Task: estimate the HSE06 hybrid DFT result for a ScInN2(110) slab (P4/mmm, No. 123) (t_film = 6.9 Å).
Answer: CBM depth below vacuum 3.71 eV

Task: estimate the HSE06 hybrid DFT result for a sheet of Mo4Se3STe4 (remark: doubtful).
Answer: CBM depth below vacuum 4.14 eV

Q: What does r2SCAN+D3(BJ) give for a CdHg4Se5(100) slab (I-4m2, No. 119) (t_film = 6.6 Å)?
A: The CBM depth below vacuum is 4.64 eV.

Q: What does r2SCAN0 give for a Ga5NP3As(100) slab (Imm2, No. 44) (t_film = 7.5 Å)?
A: The CBM depth below vacuum is 3.75 eV.

Q: What does PBE+D3(BJ) give for a two-dimensional structure of ZnTiO2Cl2 (Pmm2, No. 25) (1-layer slab) (remark: doubtful)?
A: The CBM depth below vacuum is 5.27 eV.

Task: estimate the DFT (PBE) result for a (0001) film of LiNbO3 (about 9 Å thick).
Answer: CBM depth below vacuum 2.57 eV

Q: What does r2SCAN+D3(BJ) give for a two-dimensional structure of Hf2TiS6 (C2/m, No. 12) (1-layer slab)?
A: The CBM depth below vacuum is 5.60 eV.

Task: estimate the DFT (PBE) result for the (110) surface of rock-salt SrS (Fm-3m) (6.4 Å film).
Answer: CBM depth below vacuum 2.42 eV

Task: estimate the LAK result for a wurtzite magnesium monoxide(10-10) slab (P6_3mc, No. 186) (t_film = 11.4 Å).
Answer: CBM depth below vacuum 2.38 eV
In the lab, MgO (Fm-3m) shows an electron affinity of 1.2 eV.

Task: estimate the PBE0@PBE result for a two-dimensional structure of Cd2Br3Cl.
Answer: CBM depth below vacuum 3.25 eV

Task: estimate the HSE06 hybrid DFT result for a sheet of SnBiSbTe4 (remark: doubtful).
Answer: CBM depth below vacuum 4.30 eV

Q: What does HSEsol give for a sheet of 2H-CdI2 (P-3m1) (4 layers)?
A: The CBM depth below vacuum is 3.76 eV.